α-cristobalite SiO2(101) with 4.9 single silanols per nm², band of the Si-O stretch of O bonded to Hf and Si (mixed with the Hf-O stretch of O bonded to Hf and Si; one mode per cell) at the reacting site after the step O-HfCl3* + O → O-HfOCl2* + Cl (earlier: HfCl4 binds at O-H and loses Cl as HCl), 1.6 nm² cell by r²SCAN+rVV10 (remark: not checked against measurements; the product may have lower forms) => absolute IR intensity A per cell (E-field perpendicular to the surface) 240 km/mol